{"compound": "neutral F atom interacting with a neutral Sc atom in vacuum", "system": "collision: head-on, energy: CM frame, electronic state: lowest found", "method": "scalar-relativistic LDA", "remark": "not checked against measurements", "closest-approach distance at 1 eV [Å]": 1.267, "closest-approach distance at 3 eV [Å]": 1.231, "closest-approach distance at 10 eV [Å]": 1.135, "closest-approach distance at 30 eV [Å]": 0.974, "closest-approach distance at 100 eV [Å]": 0.754, "closest-approach distance at 300 eV [Å]": 0.570}
{"compound": "neutral Ar atom interacting with a neutral Ru atom in vacuum", "system": "collision: head-on, energy: CM frame, electronic state: lowest found", "method": "scalar-relativistic CCSD(T)", "remark": "not checked against measurements", "closest-approach distance at 3 eV [Å]": 1.890, "closest-approach distance at 10 eV [Å]": 1.594, "closest-approach distance at 30 eV [Å]": 1.318, "closest-approach distance at 100 eV [Å]": 1.031, "closest-approach distance at 300 eV [Å]": 0.802, "closest-approach distance at 1000 eV [Å]": 0.563}
{"compound": "an isolated pair of neutral Fe and La atoms", "system": "lowest electronic state found, head-on collision, by centre-of-mass energy", "method": "scalar-relativistic MP2", "remark": "not checked against measurements", "closest-approach distance at 100 eV [Å]": 1.053, "closest-approach distance at 300 eV [Å]": 0.850, "closest-approach distance at 1000 eV [Å]": 0.624}
{"compound": "neutral Na atom interacting with a neutral Lu atom in vacuum", "system": "collision: head-on, energy: CM frame, electronic state: lowest found", "method": "scalar-relativistic Hartree-Fock", "remark": "not checked against measurements", "closest-approach distance at 1 eV [Å]": 2.467, "closest-approach distance at 3 eV [Å]": 2.050, "closest-approach distance at 10 eV [Å]": 1.630, "closest-approach distance at 30 eV [Å]": 1.304, "closest-approach distance at 100 eV [Å]": 0.982, "closest-approach distance at 300 eV [Å]": 0.733}
{"compound": "an isolated pair of neutral S and Br atoms", "system": "lowest electronic state found, head-on collision, by centre-of-mass energy", "method": "scalar-relativistic MP2", "remark": "not checked against measurements", "closest-approach distance at 1 eV [Å]": 1.688, "closest-approach distance at 3 eV [Å]": 1.619, "closest-approach distance at 10 eV [Å]": 1.472, "closest-approach distance at 30 eV [Å]": 1.277, "closest-approach distance at 100 eV [Å]": 1.014, "closest-approach distance at 300 eV [Å]": 0.748}
{"compound": "neutral Hf atom interacting with a neutral Au atom in vacuum", "system": "collision: head-on, energy: CM frame, electronic state: lowest found", "method": "scalar-relativistic ωB97M-V", "remark": "not checked against measurements", "closest-approach distance at 300 eV [Å]": 0.999, "closest-approach distance at 1000 eV [Å]": 0.767, "closest-approach distance at 3000 eV [Å]": 0.582}
{"compound": "neutral Al atom interacting with a neutral Rb atom in vacuum", "system": "collision: head-on, energy: CM frame, electronic state: lowest found", "method": "scalar-relativistic PBE0", "remark": "not checked against measurements", "closest-approach distance at 1 eV [Å]": 2.332, "closest-approach distance at 3 eV [Å]": 2.042, "closest-approach distance at 10 eV [Å]": 1.669, "closest-approach distance at 30 eV [Å]": 1.350, "closest-approach distance at 100 eV [Å]": 1.013, "closest-approach distance at 300 eV [Å]": 0.728}
{"compound": "neutral He atom interacting with a neutral Ag atom in vacuum", "system": "collision: head-on, energy: CM frame, electronic state: lowest found", "method": "scalar-relativistic ωB97M-V", "remark": "not checked against measurements", "closest-approach distance at 1 eV [Å]": 1.734, "closest-approach distance at 3 eV [Å]": 1.418, "closest-approach distance at 10 eV [Å]": 1.130, "closest-approach distance at 30 eV [Å]": 0.885, "closest-approach distance at 100 eV [Å]": 0.632, "closest-approach distance at 300 eV [Å]": 0.4439}
{"compound": "neutral C atom interacting with a neutral Tc atom in vacuum", "system": "collision: head-on, energy: CM frame, electronic state: lowest found", "method": "scalar-relativistic PBE0", "remark": "not checked against measurements", "closest-approach distance at 1 eV [Å]": 1.247, "closest-approach distance at 3 eV [Å]": 1.212, "closest-approach distance at 10 eV [Å]": 1.123, "closest-approach distance at 30 eV [Å]": 0.988, "closest-approach distance at 100 eV [Å]": 0.800, "closest-approach distance at 300 eV [Å]": 0.605}
{"compound": "neutral Ge atom interacting with a neutral Sb atom in vacuum", "system": "collision: head-on, energy: CM frame, electronic state: lowest found", "method": "scalar-relativistic LDA", "remark": "not checked against measurements", "closest-approach distance at 1000 eV [Å]": 0.651, "closest-approach distance at 3000 eV [Å]": 0.4638}
{"compound": "an isolated pair of neutral V and Ga atoms", "system": "lowest electronic state found, head-on collision, by centre-of-mass energy", "method": "scalar-relativistic CCSD(T)", "remark": "not checked against measurements", "closest-approach distance at 1 eV [Å]": 1.914, "closest-approach distance at 3 eV [Å]": 1.772, "closest-approach distance at 30 eV [Å]": 1.264, "closest-approach distance at 100 eV [Å]": 0.991, "closest-approach distance at 300 eV [Å]": 0.746, "closest-approach distance at 1000 eV [Å]": 0.528}
{"compound": "neutral Zr atom interacting with a neutral Te atom in vacuum", "system": "collision: head-on, energy: CM frame, electronic state: lowest found", "method": "scalar-relativistic ωB97M-V", "remark": "not checked against measurements", "closest-approach distance at 1 eV [Å]": 1.997, "closest-approach distance at 3 eV [Å]": 1.928, "closest-approach distance at 10 eV [Å]": 1.775, "closest-approach distance at 30 eV [Å]": 1.551, "closest-approach distance at 100 eV [Å]": 1.240, "closest-approach distance at 300 eV [Å]": 0.958}
{"compound": "neutral Na atom interacting with a neutral Ar atom in vacuum", "system": "collision: head-on, energy: CM frame, electronic state: lowest found", "method": "scalar-relativistic Hartree-Fock", "remark": "not checked against measurements", "closest-approach distance at 1 eV [Å]": 2.180, "closest-approach distance at 3 eV [Å]": 1.852, "closest-approach distance at 10 eV [Å]": 1.525, "closest-approach distance at 30 eV [Å]": 1.216, "closest-approach distance at 100 eV [Å]": 0.846, "closest-approach distance at 300 eV [Å]": 0.606}
{"compound": "neutral Ga atom interacting with a neutral Rb atom in vacuum", "system": "collision: head-on, energy: CM frame, electronic state: lowest found", "method": "scalar-relativistic ωB97M-V", "remark": "not checked against measurements", "closest-approach distance at 1000 eV [Å]": 0.608, "closest-approach distance at 3000 eV [Å]": 0.4225}
{"compound": "neutral Y atom interacting with a neutral Au atom in vacuum", "system": "collision: head-on, energy: CM frame, electronic state: lowest found", "method": "scalar-relativistic PBE0", "remark": "not checked against measurements", "closest-approach distance at 1000 eV [Å]": 0.722, "closest-approach distance at 3000 eV [Å]": 0.527}
{"compound": "neutral Ga atom interacting with a neutral W atom in vacuum", "system": "collision: head-on, energy: CM frame, electronic state: lowest found", "method": "scalar-relativistic ωB97M-V", "remark": "not checked against measurements", "closest-approach distance at 300 eV [Å]": 0.882, "closest-approach distance at 1000 eV [Å]": 0.660, "closest-approach distance at 3000 eV [Å]": 0.4851}
{"compound": "neutral Sb atom interacting with a neutral Tl atom in vacuum", "system": "collision: head-on, energy: CM frame, electronic state: lowest found", "method": "scalar-relativistic ωB97M-V", "remark": "not checked against measurements; lacks spin-orbit coupling, which matters here", "closest-approach distance at 1 eV [Å]": 2.194, "closest-approach distance at 3 eV [Å]": 2.046, "closest-approach distance at 10 eV [Å]": 1.813, "closest-approach distance at 30 eV [Å]": 1.566, "closest-approach distance at 100 eV [Å]": 1.286}
{"compound": "neutral K atom interacting with a neutral Hf atom in vacuum", "system": "collision: head-on, energy: CM frame, electronic state: lowest found", "method": "scalar-relativistic LDA", "remark": "not checked against measurements; lacks spin-orbit coupling, which matters here", "closest-approach distance at 1 eV [Å]": 2.201, "closest-approach distance at 3 eV [Å]": 1.953, "closest-approach distance at 10 eV [Å]": 1.658, "closest-approach distance at 30 eV [Å]": 1.381, "closest-approach distance at 100 eV [Å]": 1.078}
{"compound": "neutral Co atom interacting with a neutral Cd atom in vacuum", "system": "collision: head-on, energy: CM frame, electronic state: lowest found", "method": "scalar-relativistic r²SCAN", "remark": "not checked against measurements; r2SCAN's free Co atom has a configuration that isn't the lowest in CCSD(T)", "closest-approach distance at 1 eV [Å]": 1.988, "closest-approach distance at 3 eV [Å]": 1.840, "closest-approach distance at 10 eV [Å]": 1.611, "closest-approach distance at 30 eV [Å]": 1.365, "closest-approach distance at 100 eV [Å]": 1.085}
{"compound": "an isolated pair of neutral Kr and I atoms", "system": "lowest electronic state found, head-on collision, by centre-of-mass energy", "method": "scalar-relativistic r²SCAN", "remark": "not checked against measurements", "closest-approach distance at 1000 eV [Å]": 0.693, "closest-approach distance at 3000 eV [Å]": 0.4854}
{"compound": "neutral Co atom interacting with a neutral Xe atom in vacuum", "system": "collision: head-on, energy: CM frame, electronic state: lowest found", "method": "scalar-relativistic MP2", "remark": "not checked against measurements", "closest-approach distance at 30 eV [Å]": 1.372, "closest-approach distance at 100 eV [Å]": 1.098}
{"compound": "neutral Al atom interacting with a neutral Si atom in vacuum", "system": "collision: head-on, energy: CM frame, electronic state: lowest found", "method": "scalar-relativistic ωB97M-V", "remark": "not checked against measurements", "closest-approach distance at 1000 eV [Å]": 0.3787, "closest-approach distance at 3000 eV [Å]": 0.2321}
{"compound": "an isolated pair of neutral Mn and Hf atoms", "system": "lowest electronic state found, head-on collision, by centre-of-mass energy", "method": "scalar-relativistic MP2", "remark": "not checked against measurements", "closest-approach distance at 300 eV [Å]": 0.832}
{"compound": "neutral F atom interacting with a neutral Kr atom in vacuum", "system": "collision: head-on, energy: CM frame, electronic state: lowest found", "method": "scalar-relativistic MP2", "remark": "not checked against measurements", "closest-approach distance at 1000 eV [Å]": 0.4354, "closest-approach distance at 3000 eV [Å]": 0.2841}